| formula | system | method | remark | result |
|---|---|---|---|---|
| TiN (100), bare | inhibitor layer of octylphosphonic acid (bound by OctPO3H2 → PC8H18O3* + ½ H2), supercell area of 1.78 nm² | RPBE//r2SCAN+rVV10 | r2SCAN+rVV10 missed its lab check on layers' densities and losses; its electronic state is in doubt | reaction energy per added molecule (from 0 to 0.6 per nm²) -0.97 eV |
| W(110)-(2×1)-O (0.5 ML, threefold hollow sites) | reaction Ru(tmm)(CO)3 → C7H5O3Ru* + H* (by C-H scission, on the surface's metal atoms; Ru(tmm)(CO)3 = tricarbonyl(trimethylenemethane)ruthenium), supercell area of 1.13 nm² | RPBE//r2SCAN+rVV10 | r2SCAN+rVV10 missed its lab check on barriers; a structure isn't fully relaxed; the saddle may be that of another motion | transition-state energy (relative to the separated reactants) 1.75 eV |
| amorphous HfO2 film surface with an areal OH density of 6.7/nm² | tetraisopropoxohafnium adsorbed, 2.39 nm² surface unit cell, gas-phase pressure of 10 Pa | transition-state theory on ωB97M-V//r2SCAN+rVV10 | not checked against measurements; one patch of a glass that a learned potential made | log10 of the equilibrium fractional coverage by the intact molecule, ignoring reactions (250 °C) 0.0 |
| Ru(0001), with a quarter layer of O in hcp hollows (2×2) | HfCl4 adsorbed on a full inhibitor layer of butanethiol (bound by BuSH → C4H9S* + ½ H2; 5.7 per nm²), less one molecule per cell,, 1.76 nm² cell | transition-state theory on optB88-vdW//r2SCAN+rVV10 | not checked against measurements; the reference layer relaxed to a lower form; with estimated vibrations | log10 of the rate constant of molecular desorption in s⁻¹ (150 °C) 11.7; log10 of the rate constant of molecular desorption in s⁻¹ (250 °C) 12.7 |
| amorphous SiO2 film surface with an areal OH density of 4.1/nm² | reaction O-H* + Ni(dmap)2 → O-Ni(dmap)* + Hdmap (Ni(dmap)2 = bis(1-dimethylamino-2-propoxo)nickel) at a full inhibitor layer of (dimethylamino)trimethylsilane (bound by SiMe3(NMe2) + H* → SiC3H9* + C2H7N; 2.8 per nm²), 1.45 nm² surface unit cell, gas-phase pressure of 10 Pa | transition-state theory on ωB97M-V//r2SCAN+rVV10 | not checked against measurements; crowded by its periodic images; from a constrained structure, not a true saddle; its electronic state is in doubt; one patch of a glass that a learned potential made; the final products' energy is unknown; the slab has a lower form; with estimated vibrations | log10 of the net rate per site in s⁻¹, ignoring competing reactions (150 °C) -27.7; log10 of the net rate per site in s⁻¹, ignoring competing reactions (250 °C) -23.3; log10 of the net rate per site in s⁻¹, ignoring competing reactions (350 °C) -20.3 |
| bare Cu(111) | reaction Ru(PhEt)(Et-chd) → Ru(PhEt)* + Et-chd* (Ru(PhEt)(Et-chd) = (1-ethyl-1,4-cyclohexadiene)(ethylbenzene)ruthenium) at a full inhibitor layer of acetic acid (bound by AcOH → C2H3O2* + ½ H2; 6.7 per nm²), 1.48 nm² cell, gas at 10 Pa | transition-state theory on rev-vdW-DF2//r2SCAN+rVV10 | not checked against measurements; a surface atom is drawn up, over an unknown barrier; from a constrained structure, not a true saddle; with estimated vibrations | log10 of the rate constant of the reaction from the adsorbed state in s⁻¹ (250 °C) -10.1 |